We ran r2SCAN meta-GGA on a neutral vacancy on the Ti sublattice (V(Ti)) in ZrTiMoPd in F-43m (32-atom supercell, elemental reference states) and found that its defect formation energy is 3.7 eV.
We ran DFT (PBEsol) on the (001) face of SrMgGe3 in Cmcm (6.1 Å thick film) and found that its calculated band gap is 0.0 eV.